| Compound | Symmetry | Method | max. atomic spin moment m$_{s}$ [Bohr magnetons] |
|---|---|---|---|
| Mn$_{4}$Co$_{3}$HgO$_{12}$ | Im-3, cubic | r²SCAN | 3.520 |